DFT-PBEsol gives Cu₂SiS₂Te [Imm2, No. 44] (under 12 GPa pressure) (remark: doubtful) an average high-frequency dielectric constant of 10.63 and an orientationally averaged refractive index in the long-wavelength limit of 3.260. HSE06+D3 predicts that MgOCl [C2/m] (remark: without LO-TO splitting) has a top zone-centre optical mode of 1029 1/cm. MACE-MPA-0 (machine-learned potential) gives Al₄GaSb₃As₂ [R3m, No. 160] a shear modulus (VRH average) of 25.51 GPa, a modulus of elasticity (Hill average) of 66.40 GPa, a C11 of 94.03 GPa, a C12 of 37.47 GPa, a C13 of 33.50 GPa and a C33 of 105.1 GPa. DFT-HSE06 gives ordered PbSe₀.₂₅Te₀.₇₅ [P4/mmm, No. 123] an a-axis length of 4.553 Å, a c of 12.88 Å, a crystal density of 8.024 g/cc, a mean nearest-neighbor separation of 3.175 Å, a shortest Pb–neighbor distance in the first coordination shell of 3.113 Å and a distance from Pb to its farthest first-shell neighbor of 3.328 Å.